First-principles data

| compound | space group | case | functional | remark | result |
|---|---|---|---|---|---|
| 3R delafossite CuYO2 | - | - | DFT-PBEsol | - | calculated smallest direct gap 2.678 eV |
| cubic InN | - | -3% (001) biaxial strain | DFT-PBEsol | - | strain energy per atom 13.03 meV/atom; mean in-plane stress σ_∥ (positive = tensile) -4.492 GPa |
| Sc-Mn-Co compound ScMnCo | Amm2 | - | MACE-MPA-0 (machine-learned potential) | - | heat of formation -0.28 eV/atom |
| Cs2LiFeF6 | P-3m1 | - | DFT-PBE | without LO-TO splitting | highest phonon wavenumber at q = 0 (without LO–TO splitting) 529 cm-1 |
| Mg-Pt compound MgPt | P213 | -1% (001) biaxial strain | SevenNet-l3i5 (machine-learned potential) | - | mean atomic volume 16.4 A^3/atom |
| K4Sb2O5 | Amm2 | -3.6% uniaxial strain along [001] | PET-OMat-S (machine-learned potential) | - | strain energy per atom 2.860 meV/atom; longitudinal stress in uniaxial tension (+) or compression (−) -1.398 GPa |
| Sn4S2SeTe | Pm | +1% biaxial strain in the (100) plane | rev-vdW-DF2 | - | mean atomic volume 28.0 A^3/atom |
| B2 AlIr | Pm-3m | at a pressure of 2 GPa | revTPSS | - | mean atomic volume 13.3 A^3/atom |